Computed values

[r²SCAN+D3(BJ)] ordered WS1.25Se0.75 (Cm, #8): a = 25.96 angstrom, length of lattice vector b = 3.216 angstrom, c lattice constant = 5.568 angstrom, ∠(a, c) of the conventional cell = 102.4 °
[PBE+D3(BJ)] ordered SnS1.25Se0.75 (P3m1, #156), Sb_Sn (site 2 of 4), 1 of 12 replaced: a = 3.734 angstrom, c lattice constant = 23.58 angstrom, average bond length at the dopant site (6 nearest neighbors) = 2.655 angstrom, per-atom volume change ΔV/V0 = -0.030 %
[PBE] ordered Cs0.5Rb0.5 (P4/mmm, #123): a = 5.302 angstrom, c lattice constant = 7.337 angstrom, mass per unit volume = 1.758 g/cm^3, average nearest-neighbor distance = 5.245 angstrom, minimum distance between any two atoms = 5.245 angstrom
[r2SCAN] wurtzite silicon carbide: a = 3.074 angstrom, c lattice constant = 5.047 angstrom, mass per unit volume = 3.223 g/cm^3, average nearest-neighbor distance = 1.882 angstrom, shortest distance between non-H atoms = 1.882 angstrom; vs experimental value: a = 3.08, c = 5.05 Å (2H (wurtzite)), density 3.2 g/cm³ (2H wurtzite, single crystal, X-ray density, X-ray diffraction)
[PBEsol] K3As (P63/mmc): a = 5.753 angstrom, c lattice constant = 10.18 angstrom; vs experimental value: a = 5.794 Å (Na3As type)
[PBE+D3(BJ)] skippenite (Bi2Se2Te): a = 4.228 angstrom, c lattice constant = 28.87 angstrom, mass per unit volume = 7.841 g/cm^3, average nearest-neighbor distance = 2.946 angstrom, mean interlayer d-spacing = 9.623 angstrom; vs experimental value: a = 4.183, c = 29.137 Å (tetradymite-type), density 7.94 g/cm³ (skippenite, calculated from X-ray cell)
[PBEsol] Ba2SnTiO6 (Fm-3m, #225), Fe_Ti, 1 of 4 replaced: a = 8.106 angstrom, average bond length at the dopant site (6 nearest neighbors) = 1.960 angstrom, per-atom volume change ΔV/V0 = -0.373 %
[PBE] ordered Ga3.5Al0.5NP3 (Cm, #8), C_N (next to 3 Al and 1 Ga), 1 of 6 replaced: a = 6.433 angstrom, length of lattice vector b = 3.715 angstrom, c lattice constant = 24.72 angstrom, average bond length at the dopant site (4 nearest neighbors) = 2.118 angstrom, per-atom volume change ΔV/V0 = 0.001 %
[r2SCAN] Hf2Ti5N7 (C2/m, #12), C_N (site 4 of 4), 14.3% C substitution: a = 13.45 angstrom, length of lattice vector b = 3.069 angstrom, c lattice constant = 7.541 angstrom, average bond length at the dopant site (6 nearest neighbors) = 2.145 angstrom, per-atom volume change ΔV/V0 = 0.915 %
[r2SCAN] ordered GaP0.2As0.8 (Cm, #8), In_Ga (site 3 of 5), 1 of 15 replaced: a = 13.25 angstrom, length of lattice vector b = 3.996 angstrom, c lattice constant = 9.791 angstrom, average bond length at the dopant site (4 nearest neighbors) = 2.593 angstrom, per-atom volume change ΔV/V0 = 1.552 %
[r2SCAN] InBP2 (P3m1, #156): a = 3.644 angstrom, c lattice constant = 6.309 angstrom, mass per unit volume = 4.294 g/cm^3, average nearest-neighbor distance = 2.133 angstrom, minimum distance between any two atoms = 1.953 angstrom
[rev-vdW-DF2] WMoSeTe3 (P3m1), P substituting for Se, 1 in 4: a = 3.482 angstrom, c lattice constant = 13.60 angstrom, average bond length at the dopant site (3 nearest neighbors) = 2.423 angstrom, per-atom volume change ΔV/V0 = -1.217 %
[PBE+D3(BJ)] ordered Hf0.5Ti0.5SeTe (P3m1, #156), As_Se (next to 3 Hf), 12.5% As substitution: a = 3.678 angstrom, c lattice constant = 12.51 angstrom, average bond length at the dopant site (3 nearest neighbors) = 2.617 angstrom, per-atom volume change ΔV/V0 = -1.053 %
[PBEsol] TiSiC2 (P3m1, #156), Ta_Ti (site 3 of 4), 1 of 12 replaced: a = 3.205 angstrom, c lattice constant = 20.93 angstrom, average bond length at the dopant site (4 nearest neighbors) = 2.026 angstrom, per-atom volume change ΔV/V0 = 0.504 %
[r2SCAN] B3PN2 (Cmc21), Si substituting for B (4-fold site), 5.56% Si: a = 8.627 angstrom, length of lattice vector b = 4.791 angstrom, c lattice constant = 4.587 angstrom, average bond length at the dopant site (2 nearest neighbors) = 1.813 angstrom, per-atom volume change ΔV/V0 = 2.663 %
[PBE] TaW (Pm, #6): a = 3.231 angstrom, length of lattice vector b = 4.619 angstrom, c lattice constant = 7.034 angstrom, mass per unit volume = 17.78 g/cm^3, average nearest-neighbor distance = 2.758 angstrom, mean Ta–neighbor distance (8 nearest neighbors) = 2.819 angstrom